rev-vdW-DF2 run on nitrogen atom bound to the bare copper(110) surface, θ = 0.93 nm⁻² finished: shortest adsorbate–surface N–Cu distance = 1.96 Å